r²SCAN+U, Reuss's bound at 300 K gives BaCuO2 (space group P42/mmc) a K_R (300 K, r2SCAN+U) of 106.2 GPa. Measurements on BaCuO2 (Im-3m) find a bulk modulus of 114 GPa.
r²SCAN+U, Reuss's bound at 300 K gives CaCu3O4 (calcium copper oxide) (space group Pm-3n, #223) a K_R (300 K, r2SCAN+U) of 158.6 GPa.
r²SCAN+U, Reuss's bound at 300 K gives chromium(III) borate (space group Pnma, #62) a K_R (300 K, r2SCAN+U) of 192.3 GPa.